Calculated properties

According to r²SCAN+rVV10, Ba5O4S (space group I4/m) has a heat of formation of -2.67 eV per atom.